Calculated properties

zinc-blende ZnSe [F-43m], +4.5% uniaxial strain along [110], other dimensions held / r2SCAN+D3(BJ) / energy relative to the unstrained cell: 14.29 meV/atom / uniaxial stress, positive in tension: 4.791 GPa
Ca1 Mo2 O4 [I41/amd], +2.4% uniaxial deformation along [100] / AM05 / net magnetic moment: 0.00 μB per atom
ordered CdS0.2Se0.4Te0.4 [R3m] / PET-OMAD-S (machine-learned potential) / elastic constant C44: 33.46 GPa / Poisson's ratio (Hill average): 0.315 / longitudinal speed of sound in a polycrystal: 3.700 km/s / transverse speed of sound in a polycrystal: 1.925 km/s / elastic Debye temperature: 223.7 K
ScAuCo4 [F-43m] / r²SCAN / formation energy: -0.21 eV per atom
Ba3 In1 O1 [Pm-3m] / rSCAN (remark: doubtful: it includes the strain energy of another functional's geometry) / formation energy: -1.40 eV per atom
Zn2SnSiSbP3 [P1] / GGA-PBEsol / volume: 22.3 Å³ per atom
Br6 Tl1 V1 [C2/m] / r²SCAN (remark: doubtful) / hole mass (harmonic mean over directions): 0.850 m_e
InGa3PSb3 [P3m1], +2% uniaxial strain along [0001] / r²SCAN / lattice constant a: 4.265 Å / lattice constant c: 14.48 Å / density: 5.244 g/cm³ / mean distance to the nearest neighbour: 2.590 Å / shortest distance from Ga to its first shell of neighbours: 2.406 Å / longest distance from Ga to its first shell of neighbours: 2.710 Å
Mo2P3 [P-6m2] / r²SCAN / lattice constant a: 3.311 Å / lattice constant c: 8.203 Å / density: 6.073 g/cm³ / mean distance to the nearest neighbour: 2.323 Å
Ag1 Se2 Tl1 [R-3m], (11-20) in-plane biaxial strain of -1.2% / GGA-PBEsol / lowest optical phonon at the zone centre (negative if imaginary): 62.06 cm⁻¹
BaZnGa2Al [I-4m2] / SevenNet-0 (machine-learned potential) / elastic constant C44: 11.13 GPa / Poisson's ratio (Hill average): 0.380 / longitudinal speed of sound in a polycrystal: 3.221 km/s / transverse speed of sound in a polycrystal: 1.416 km/s / elastic Debye temperature: 167.7 K
Mg6 O1 Se5 [P31m] / BLYP / hole mass (harmonic mean over directions): 0.626 m_e / energy of mixing from MgSe and MgO in the P63mc structure: 63.32 meV/atom